Calculated properties

HgMg2PbTe4 [P3m1]; SevenNet-0+D3(BJ) (machine-learned potential) (remark: without LO-TO splitting); highest-frequency Γ mode without LO–TO splitting: 250 cm-1
HfTi4Mn [C2/m], -3.6% biaxial strain in the (001) plane; MACE-MPA-0 (machine-learned potential) (remark: without LO-TO splitting); highest-frequency Γ mode without LO–TO splitting: 237 cm-1